First-principles data

Task: estimate the DFT (r2SCAN) result for the (10-12) facet of HfNb2C3 in #164.
Answer: work function 3.49 eV

Task: estimate the DFT (r2SCAN) result for Zr3BeO in #63.
Answer: phonon-limited resistivity at 300 K along the best direction in r2SCAN, with any correction for spin-orbit coupling 38.36 μΩ cm

Q: What does HSE06+D3 give for MgGa2Se2S2 in #166?
A: The volume is 21.7 Å³/atom.

Task: estimate the DFT (r2SCAN) result for Ta5Ga3 in I4/mcm.
Answer: shear modulus 111 GPa and Young's modulus 281 GPa